DFT results

HSEsol predicts that HfNb3In2 in P1 (remark: doubtful: the cell and its end members may not have kept one structure) has an E<sub>mix</sub> (ref. Nb<sub>2</sub>In and Hf<sub>2</sub>In, both Cmcm) of 30.10 meV/atom.
r2SCAN+rVV10 predicts that a neutral Cd vacancy (V<sub>Cd</sub>) in CdKCO<sub>3</sub>F in P-6c2 (42-atom cell) (remark: doubtful: the moment doesn't fit the electron count, so bands are partly filled on this k-mesh) has a M<sub>tot</sub> per cell of 1.368 μ_B and a largest atomic spin magnetic moment of 0.142 μ_B.
GW (G0W0@r2SCAN) predicts that ZnSnTe<sub>2</sub> in P6<sub>3</sub>mc has a calculated minimum vertical band gap of 0.956 eV.
HSE06 predicts that the (100) face of HgMgS<sub>2</sub> in Pna2<sub>1</sub> (10.6 Å film) has a calculated E<sub>g</sub> of 2.65 eV.